Computed values

Compound, Symmetry, Case, Theory, Result
tetragonal Cu2GaAlSe4, No. 82, "neutral Al vacancy defect, 40-atom simulation cell", LDA, average nearest-neighbor outward relaxation at the defect site -0.193 Å; greatest distance moved by any host atom 0.193 Å
W4SeS7, Cm, "neutral S vacancy (site 3 of 7), 24-atom cell, from the pure elements", PET-MAD-S 1.6+D3(BJ) (machine-learned potential), energy of formation 3.79 eV
monoclinic ordered Hf0.5Zr0.5N(010) surface, No. 12, 4.8 Å thick film, PBE, surface energy per unit area 2.71 J/m2
orthorhombic ZrMoIr2Si2(100) surface, No. 31, 3.8 Å thick film, PBEsol, mean density of states in a window of roughly ±0.2 eV centred on EF 0.886 states/eV per atom
orthorhombic Sb2Te3, No. 62, "two-dimensional (2D) nanosheet, 1 layer thick", LDA, valence band maximum below the vacuum level 5.04 eV
AlBN2, -, "Zn dopant on a B site in a sheet, on 1 of 8 sublattice sites", LDA, "a-axis length 2.801 Å; b-axis lattice constant 4.987 Å; vertical distance between the top and bottom atoms 0.000 Å; ⟨dNN⟩ (dopant site, 3-fold coordination) 1.851 Å; areal strain based on area per atom 2.813 %"
AlGaS2Te, Imm2, "Bi substituting for Te (next to 2 Ga), 1 in 6", MACE-MPA-0 (machine-learned potential), substitution energy E_sub 1.05 eV
trigonal In3PAs2(11-20) surface, No. 156, 4.3 Å thick film, AM05, electron affinity χ 3.38 eV